orthorhombic Pd2Nb in Immm, No. 71 (under an applied pressure of 12 GPa) was studied in DFT (r2SCAN), where its maximum first-shell bond length around niobium equals 2.773 Å and its volume change equals -4.934 %.
Within DFT (r2SCAN), triclinic Cu4W3NbTi4 in P-1, No. 2 is found to have a maximum first-shell bond length around niobium of 3.181 Å.
Within DFT (r2SCAN), orthorhombic IrNb5 in Cmmm, No. 65 (under an applied pressure of 8 GPa) is found to have a maximum first-shell bond length around niobium of 2.809 Å and a volume change of -3.442 %.
Within DFT (r2SCAN), Ti6NbAl5 in P2/m (at 12 GPa) is found to have a maximum first-shell bond length around niobium of 2.913 Å and a volume change of -7.909 %.
Nb3FeCu in Fmmm (-2.25% biaxial strain in the (001) plane) was studied in DFT (r2SCAN), where its maximum first-shell bond length around niobium equals 3.273 Å and its out-of-plane strain normal to (001) equals 2.963 %.
orthorhombic Ti2MoNbO8 in C222, No. 21 was studied in DFT (r2SCAN), where its maximum first-shell bond length around niobium equals 2.048 Å.
Within r2SCAN+D3(BJ), triclinic WMoNb2S6Se2 in P1, No. 1 (under biaxial strain of -2% in the (001) plane) is found to have a maximum first-shell bond length around niobium of 2.600 Å and an out-of-plane strain normal to (001) of 0.606 %.
Within DFT (r2SCAN), monoclinic ordered Nb0.5Ta1.5C in C2/m, No. 12 (under biaxial strain of +3% in the (001) plane) is found to have a maximum first-shell bond length around niobium of 2.234 Å and an out-of-plane strain normal to (001) of -1.934 %.
TaNb2VO10 in Cm (at 4 GPa) was studied in DFT (r2SCAN), where its maximum first-shell bond length around niobium equals 2.165 Å and its volume change equals -4.129 %.
Within DFT (r2SCAN), orthorhombic NbTaB3 in Amm2, No. 38 is found to have a maximum first-shell bond length around niobium of 2.559 Å.
Within DFT (r2SCAN), monoclinic Nb3Ta8 in C2/m, No. 12 (under an applied pressure of 4.5 GPa) is found to have a maximum first-shell bond length around niobium of 2.850 Å and a volume change of -2.178 %.
monoclinic Nb9Ta2 in C2/m, No. 12 (uniaxially strained by +4.5% along [001]) was studied in DFT (r2SCAN), where its maximum first-shell bond length around niobium equals 2.988 Å and its average transverse strain equals -1.887 %.
orthorhombic NbGeO4 in Cmmm, No. 65 (under biaxial strain of +2% in the (001) plane) was studied in DFT (r2SCAN), where its maximum first-shell bond length around niobium equals 2.061 Å and its out-of-plane strain normal to (001) equals -1.402 %.
orthorhombic potassium metaniobate was studied in hybrid DFT (HSE06), where its maximum first-shell bond length around niobium equals 2.207 Å.
monoclinic InNb2O6 in C2/m, No. 12 (under an applied pressure of 4 GPa) was studied in DFT (r2SCAN), where its maximum first-shell bond length around niobium equals 2.223 Å and its volume change equals -4.805 %.
orthorhombic GaNb3N in Cmcm, No. 63 (under biaxial strain of -0.8% in the (001) plane) was studied in DFT (r2SCAN), where its maximum first-shell bond length around niobium equals 2.195 Å and its out-of-plane strain normal to (001) equals 0.610 %.